DFT results

formula; system; theory; remark; result
OH-terminated amorphous Al2O3 (7.2 OH nm⁻²); reaction SiMe2(tBu)(NMe2) → SiMe2(tBu)* + NMe2* (SiMe2(tBu)(NMe2) = (tert-butyl)(dimethylamino)dimethylsilane), 1.11 nm² surface unit cell, gas-phase pressure of 10 Pa; transition-state theory on ωB97M-V//r²SCAN+rVV10; "r2SCAN+rVV10 missed its lab check on sticking probabilities; a lower path may exist; one patch of a glass that a learned potential made; other bonds change too; the slab has a lower form; with estimated vibrations"; log10 k_fwd (k_fwd in s⁻¹, adsorbed reactant) at 250 °C -9.2
amorphous SiO2 with 4.1 OH per nm²; "reaction Ru(acac)2(CO)2 → Ru(acac)2(CO)* + CO (Ru(acac)2(CO)2 = bis(acetylacetonato)dicarbonylruthenium) at a full inhibitor layer of acetic acid (bound by AcOH + OH* → C2H3O2* + H2O; 3.4 per nm²), less one molecule per cell,, 1.45 nm² cell, gas at 10 Pa"; transition-state theory on rev-vdW-DF2//r²SCAN+rVV10; "not checked against measurements; one patch of a glass that a learned potential made; the slab has a lower form; with estimated vibrations"; log10 k_fwd (k_fwd in s⁻¹, adsorbed reactant) at 250 °C -10.2
OH-terminated amorphous HfO2 (6.7 OH nm⁻²); "reaction O-H* + HfCp2Cl2 → O-Hf(C5H5)2Cl* + HCl (HfCp2Cl2 = dichlorobis(cyclopentadienyl)hafnium) at a full inhibitor layer of acetylacetone (enol) (bound by Hacac + OH* → C5H7O2* + H2O; 3.3 per nm²), less one molecule per cell,, 1.19 nm² surface unit cell, gas-phase pressure of 10 Pa"; transition-state theory on ωB97M-V//r²SCAN+rVV10; "not checked against measurements; a higher saddle may lie on the way; from a constrained structure, not a true saddle; one patch of a glass that a learned potential made; the true top may be higher; with estimated vibrations"; log10 k_fwd (k_fwd in s⁻¹, adsorbed reactant) at 250 °C -16.6
a-Si3N4 with an areal density of 4.3 per nm² for NH2 and 4.3 per nm² for NH; "reaction [C4H7O2]* + Hf(NMe2)4 → NMe2* + [C4H7O2]Hf(NMe2)3 (Hf(NMe2)4 = tetrakis(dimethylamido)hafnium) at a full inhibitor layer of butanoic acid (bound by nPrCOOH + NH2* → C4H7O2* + NH3; 4.3 per nm²), less one molecule per cell,, 1.16 nm² surface unit cell, gas-phase pressure of 10 Pa"; transition-state theory on HSE06-D3(BJ)//r²SCAN+rVV10; "not checked against measurements; a higher saddle may lie on the way; its edge-sharing tetrahedra may be unusually reactive; one patch of a glass that a learned potential made; the slab has a lower form; with estimated vibrations"; log10 k_fwd (k_fwd in s⁻¹, adsorbed reactant) at 250 °C -21.3
bare Ru(0001) slab; "reaction Hf(MeCp)2Me(OMe) → C14H19HfO* + H* (by C-H scission; Hf(MeCp)2Me(OMe) = methoxo(methyl)bis(methylcyclopentadienyl)hafnium) at a full inhibitor layer of (dimethylamino)trimethylsilane (bound by SiMe3(NMe2) → SiC5H14N* + ½ H2; 1.9 per nm²), less one molecule per cell,, 1.57 nm² surface unit cell, gas-phase pressure of 10 Pa"; transition-state theory on optB88-vdW//r²SCAN+rVV10; "not checked against measurements; an unconfirmed saddle; other bonds change too; the inhibitors move aside, over an unknown barrier; with estimated vibrations"; "log10 k_fwd (k_fwd in s⁻¹, adsorbed reactant) at 250 °C 11.9; log10(k_−1/s⁻¹) for the reverse step at 250 °C 2.4; log10 of the fraction of impinging molecules that react at 250 °C 0.0"
hydroxylated m-ZrO2(-111), bridging OH coverage 4.5 nm⁻²; "reaction C4H12NSi* + H2O → C4H13NOSi + H* at a full inhibitor layer of bis(dimethylamino)dimethylsilane (bound by SiMe2(NMe2)2 + H* → SiC4H12N* + C2H7N; 2.3 per nm²), 1.33 nm² surface unit cell, gas-phase pressure of 10 Pa"; transition-state theory on HSE06-D3(BJ)//r²SCAN+rVV10; "r2SCAN+rVV10 missed its lab check on layers' densities and losses; a higher saddle may lie on the way; with estimated vibrations"; log10 k_fwd (k_fwd in s⁻¹, adsorbed reactant) at 250 °C -1.5
bare W(110) slab; "reaction [C3H9O3Si]* + HfCp(NMe2)3 → NMe2* + [C3H9O3Si]Hf(C5H5)(NMe2)2* (HfCp(NMe2)3 = (cyclopentadienyl)tris(dimethylamido)hafnium) at a full inhibitor layer of trimethoxy(phenyl)silane (bound by SiPh(OMe)3 → SiC9H13O3* + ½ H2; 1.3 per nm²), 1.48 nm² surface unit cell, gas-phase pressure of 10 Pa"; transition-state theory on rev-vdW-DF2//r²SCAN+rVV10; "not checked against measurements; with estimated vibrations"; log10 k_fwd (k_fwd in s⁻¹, adsorbed reactant) at 250 °C -15.0